DFT results

Crystal  System  Functional  Remark  avg. ICOHP (Ge–Ge back bonds, intact), before modification, surface Ge binding 1 added O [eV]  ICOHP_avg,after of retained Ge–Ge back bonds for surface Ge coordinated by 1 added O [eV]
Ge(110) surface with each top-layer Ge bonded to one H, after 0.7 O/nm² are adsorbed  surface unit cell of 1.36 nm²  r²SCAN+rVV10  from a provisional projection  -5.32  -5.34